DFT results

[HSE] hexagonal GaAlO₃ (P6₃/mmc, No. 194): magnetic moment = 0.0 μB per atom
[r²SCAN+U] orthorhombic Nd₂Cr₃O₁₂ (Pba2, No. 32) (remark: 4f moments left out): magnetic moment = 0.0 μB per atom
[r²SCAN+rVV10] hexagonal LiBeSb (P6₃mc, No. 186): magnetic moment = 0.0 μB per atom
[r²SCAN] ScTe (Fm-3m): magnetic moment = 0.0 μB per atom
[r²SCAN] orthorhombic Ti₂Nb₃Co₄CuGe₅ (Pnma, No. 62): magnetic moment = 0.0 μB per atom
[r²SCAN] monoclinic Dy₄VMn₃B₁₆ (Pm, No. 6) (remark: 4f moments left out; the magnetic order is undecided): magnetic moment = 0.0 μB per atom
[HSE] monoclinic Cu₂B₂TeSe₃ (P2₁, No. 4): magnetic moment = 0.0 μB per atom
[r²SCAN+rVV10] Zn2InOF5 (Pmn21): magnetic moment = 0.0 μB per atom
[HSE] trigonal Bi₂Ta₃Nb₃S₁₂ (P321, No. 150): magnetic moment = 0.0 μB per atom
[HSE] monoclinic HfTiNb₄O₈N₄ (C2/m, No. 12): magnetic moment = 0.0 μB per atom
[r²SCAN] rhombohedral Li₂O₂ (lithium peroxide) (R3m, No. 160): magnetic moment = 0.0 μB per atom
[r²SCAN] orthorhombic PdHfO₄ (Imma, No. 74): magnetic moment = 0.0 μB per atom
[r²SCAN] tetragonal Ca₄AcIr (I4/m, No. 87): magnetic moment = 0.0 μB per atom
[r²SCAN+rVV10] Hg2GeS2 (P-4m2): magnetic moment = 0.0 μB per atom
[r²SCAN] Ag10In6P7 (P-4m2): magnetic moment = 0.0 μB per atom
[r²SCAN] tetragonal SrTiPd₂Bi₂ (I4̄2d, No. 122): magnetic moment = 0.0 μB per atom
[r²SCAN] rhombohedral MgBeSiO₄ (R3, No. 146): magnetic moment = 0.0 μB per atom
[r²SCAN] trigonal LiMgAlF₆ (P312, No. 149): magnetic moment = 0.0 μB per atom
[r²SCAN+rVV10] trigonal LiYCd₂Te₄ (P3m1, No. 156): magnetic moment = 0.0 μB per atom
[r²SCAN+rVV10] orthorhombic CuPd₃O₄ (Pnnm, No. 58): magnetic moment = 0.0 μB per atom
[r²SCAN+rVV10] trigonal Tl₂SrSb₄Si₄O₂₀ (P3̄1m, No. 162): magnetic moment = 0.0 μB per atom
[GGA-PBEsol] tetragonal AcMgCdAl₂ (P4₂/mmc, No. 131): magnetic moment = 0.0 μB per atom
[optB86b-vdW] rhombohedral AcN (actinium nitride) (R3m, No. 160): magnetic moment = 0.0 μB per atom
[r²SCAN] rhombohedral KSr₂P (R3̄m, No. 166): magnetic moment = 0.0 μB per atom
[r²SCAN] Na2Pt3P (R-3m): magnetic moment = 0.0 μB per atom
[r²SCAN+U] rhombohedral Cu₃GeTa₃O₁₁ (R3̄c, No. 167): magnetic moment = 0.0 μB per atom
[r²SCAN+rVV10] tetragonal SrPb₄Se₅ (I4/m, No. 87): magnetic moment = 0.0 μB per atom
[r²SCAN+rVV10] orthorhombic AlIrSe₃ (Pnma, No. 62): magnetic moment = 0.0 μB per atom
[r²SCAN+rVV10] trigonal MgIn₄ (P3̄m1, No. 164): magnetic moment = 0.0 μB per atom
[r²SCAN] orthorhombic Pd₅Si₃ (Amm2, No. 38): magnetic moment = 0.0 μB per atom
[r²SCAN] rhombohedral AcPaO₄ (R3̄m, No. 166): magnetic moment = 0.0 μB per atom
[rev-vdW-DF2] trigonal B₂OS₂ (P3̄m1, No. 164): magnetic moment = 0.0 μB per atom